Calculated properties

MACE-MPA-0 (machine-learned potential) predicts that ordered Ba₀.₈Ca₀.₂Te (space group R-3m) has a lowest q = 0 optical phonon frequency ν_opt (minus sign if imaginary) of 34.38 cm⁻¹.

HSE06 gives BeZn2Te3 (space group P3m1) (at 1 GPa) a lowest q = 0 optical phonon frequency ν_opt (minus sign if imaginary) of 40.88 cm⁻¹.

PET-OMat-S (machine-learned potential) gives ordered AgGaS₁.₅Te₀.₅ (space group C2) (+1.5% biaxial strain in the (010) plane) a lowest q = 0 optical phonon frequency ν_opt (minus sign if imaginary) of 31.38 cm⁻¹.

SG4 gives In₃BP₄ (space group Amm2) a lowest q = 0 optical phonon frequency ν_opt (minus sign if imaginary) of 36.70 cm⁻¹.

PBEsol predicts that EuMn₂As₂ (space group P-3m1) (remark: not the ground state) has a lowest q = 0 optical phonon frequency ν_opt (minus sign if imaginary) of 111.8 cm⁻¹.

r2SCAN predicts that wurtzite-kesterite copper zinc silicon sulfide (+2% uniaxial strain along [100]) has a lowest q = 0 optical phonon frequency ν_opt (minus sign if imaginary) of 70.50 cm⁻¹, a mean clamped-ion dielectric constant of 6.750 and a directionally averaged long-wavelength refractive index of 2.598.

r2SCAN gives L12 FePd3 (space group Pm-3m) (at 5 GPa) a lowest q = 0 optical phonon frequency ν_opt (minus sign if imaginary) of 139.1 cm⁻¹.

PBEsol predicts that Co₂TiAl (space group P4/mmm) has a lowest q = 0 optical phonon frequency ν_opt (minus sign if imaginary) of 183.9 cm⁻¹.

r2SCAN gives Be₃ZnSe₄ (space group P-43m) (at 7.5 GPa) a lowest q = 0 optical phonon frequency ν_opt (minus sign if imaginary) of 103.5 cm⁻¹.

HSE12 predicts that BaMg₄Pb₂Si (space group P4/mmm) has a lowest q = 0 optical phonon frequency ν_opt (minus sign if imaginary) of 35.70 cm⁻¹.

PET-OMAD-S+D3(BJ) (machine-learned potential) predicts that ScSbSe₃ (space group P2₁/m) has a lowest q = 0 optical phonon frequency ν_opt (minus sign if imaginary) of 48.46 cm⁻¹.

HSE06 predicts that GdIr₂Ga₂ (space group I4/mmm) (+1% uniaxial strain along [001]) has a lowest q = 0 optical phonon frequency ν_opt (minus sign if imaginary) of 75.84 cm⁻¹.